Computed values

Q: What does r2SCAN+U+rVV10 give for Mn₂CrSbS₆ in Cm?
A: The cell volume per atom is 20.0 Å3/atom.

Task: estimate the r2SCAN meta-GGA result for zirconium niobium oxide (ZrNb₂O₇) in C2/c.
Answer: cell volume per atom 12.4 Å3/atom